intermetallic ZrPd5Ag2(100) surface (I4/mmm, tetragonal), film 4.0 angstroms in thickness / DFT-PBEsol / computed band gap: 0.0 eV